Simulation summary

(100) tetragonal intermetallic Ag3Cu surface (space group P4/nmm), 8.5 Å film
functional: DFT-PBEsol
surface energy per unit area: 1.31 J m⁻²